First-principles data

crystal, symmetry, system, theory, average displacement of first-nearest-neighbor atoms away from the defect site [angstrom], maximum change in position of a host atom [angstrom]
Zn2TeSe, P-4m2, "neutral Te vacancy, 32-atom cell", PBEsol, -0.143, 0.829